Calculated properties

- NbCoP (space group P-62m): DFT (PBEsol) second-order elastic constant C33 374.0 GPa, second-order elastic constant C44 147.8 GPa, Poisson's ratio νH in the Hill approximation 0.289, polycrystalline longitudinal elastic wave velocity vl 7.181 km/s, speed of sound (shear waves, polycrystal) 3.912 km/s, Debye temperature from elastic wave velocities 559.4 K